DFT results

At the PET-OMAD-S (machine-learned potential) level, PbGe2 (P-3m1) shows a lowest optical-branch frequency at the BZ center (negative for an imaginary mode) of 25.27 cm-1.

At the PET-OMat-S (machine-learned potential) level, ZrVN2 (R-3m) shows a lowest optical-branch frequency at the BZ center (negative for an imaginary mode) of 155.9 cm-1.

According to PBEsol, matlockite (PbFCl) (P4/nmm) has a lowest optical-branch frequency at the BZ center (negative for an imaginary mode) of 46.25 cm-1, an orientationally averaged electronic relative permittivity εr,∞ of 4.808, a zero-frequency electronic refractive index (directional average) of 2.193 and a birefringence Δn (ne − no) of -0.134. In the lab, it shows a refractive index of 2.15 (single crystal, at 420 nm).

At the PET-OMAD-S (machine-learned potential) level, NbTaC2 (R-3m) (on the lattice of HfTaC2) shows a lowest optical-branch frequency at the BZ center (negative for an imaginary mode) of 76.49 cm-1.

According to EAM (force field), purple gold (Al2Au) (+1.6% uniaxial deformation along [001]) has a lowest optical-branch frequency at the BZ center (negative for an imaginary mode) of 165.9 cm-1.

At the BLYP level, an isolated sheet of MoS2 shows a lowest optical-branch frequency at the BZ center (negative for an imaginary mode) of 262.2 cm-1.

At the r2SCAN level, MgGe2TeO6 (Fm-3m) shows a lowest optical-branch frequency at the BZ center (negative for an imaginary mode) of -247.8 cm-1.

At the PBEsol level, GaY2N3 (I4/mmm) shows a lowest optical-branch frequency at the BZ center (negative for an imaginary mode) of -250.5 cm-1.

According to PET-OMat-S (machine-learned potential), IrCoRuSi6 (P3m1) has a lowest optical-branch frequency at the BZ center (negative for an imaginary mode) of 74.65 cm-1.

According to PBEsol, wurtzite ZnS (+2.4% uniaxial deformation along [11-20]) has a lowest optical-branch frequency at the BZ center (negative for an imaginary mode) of 67.57 cm-1.

According to WC, a sheet of WSSe has a lowest optical-branch frequency at the BZ center (negative for an imaginary mode) of 195.4 cm-1.

According to SevenNet-l3i5 (machine-learned potential), Na4H3F (P4/mmm) ([110]–[001] shear strain: +0.75%) has a lowest optical-branch frequency at the BZ center (negative for an imaginary mode) of 92.71 cm-1.

According to LDA, WO3 (Pm-3m) (+1.6% strain along the [001] axis, no transverse cell relaxation) (remark: doubtful) has a lowest optical-branch frequency at the BZ center (negative for an imaginary mode) of -319.0 cm-1.

At the MACE-MPA-0 (machine-learned potential) level, Sr2ScTaO6 (C2/c) (+1% biaxial strain in the (001) plane) shows a lowest optical-branch frequency at the BZ center (negative for an imaginary mode) of -63.19 cm-1.

According to PBE, Hg3SSeTe (P3m1) has a lowest optical-branch frequency at the BZ center (negative for an imaginary mode) of 17.82 cm-1.

According to PBEsol, W3Nb (Cmmm) has a lowest optical-branch frequency at the BZ center (negative for an imaginary mode) of 95.92 cm-1.

At the PET-OMat-S (machine-learned potential) level, AuLi3Cl4 (I4/mmm) shows a lowest optical-branch frequency at the BZ center (negative for an imaginary mode) of -55.54 cm-1.

At the PBEsol level, MgCaAsI (Pmm2) (under biaxial strain of +1% in the (001) plane) shows a lowest optical-branch frequency at the BZ center (negative for an imaginary mode) of 36.91 cm-1, an orientationally averaged electronic relative permittivity εr,∞ of 5.494 and a zero-frequency electronic refractive index (directional average) of 2.344.

At the PBEsol level, NaIO2F2 (Cmcm) (under biaxial strain of +1.2% in the (010) plane) shows a lowest optical-branch frequency at the BZ center (negative for an imaginary mode) of 49.50 cm-1, an orientationally averaged electronic relative permittivity εr,∞ of 2.754 and a zero-frequency electronic refractive index (directional average) of 1.660.

At the rigid-ion Morse (force field) level, TiAl2BaO6 (P2_1/m) shows a lowest optical-branch frequency at the BZ center (negative for an imaginary mode) of -96.68 cm-1.

According to PBEsol, ordered Mg0.5Zn0.5O (Cmmm) has a lowest optical-branch frequency at the BZ center (negative for an imaginary mode) of 62.85 cm-1, an orientationally averaged electronic relative permittivity εr,∞ of 3.611 and a zero-frequency electronic refractive index (directional average) of 1.900.

According to PBE, cubic BaZrO3 (Pm-3m) (+0.8% biaxial strain in the (110) plane) has a lowest optical-branch frequency at the BZ center (negative for an imaginary mode) of 75.02 cm-1, an orientationally averaged electronic relative permittivity εr,∞ of 4.872 and a zero-frequency electronic refractive index (directional average) of 2.207. In the lab, unstrained BaZrO3 (Pm-3m) shows an electronic permittivity of 4.

According to PBE+D3(BJ), ordered MoSe0.5Te1.5 (P3m1) (+2% uniaxial deformation along [11-20]) has a lowest optical-branch frequency at the BZ center (negative for an imaginary mode) of 29.91 cm-1.

At the PET-MAD-S 1.6 (machine-learned potential) level, SbBiO4 (Cmcm) shows a lowest optical-branch frequency at the BZ center (negative for an imaginary mode) of -135.0 cm-1.